{"formula": "diamond cubic Si", "case": "Re at a substitutional site (Re_Si), charge 0, spin 1/2, about D2d symmetry, nucleus: Si with 4 Si at 2.35 to 2.36 Å, 4.51 Å from the atom with the most spin, mean of 8 alike", "xc": "r2SCAN on HSE06 geometries", "remark": "a mean over unlike nuclei or directions; the isotropic part lacks core polarization", "²⁹Si Fermi contact term [MHz]": 1.21, "anisotropic HF interaction constant b for ²⁹Si (defined by A∥ = a + 2b) [MHz]": -0.28}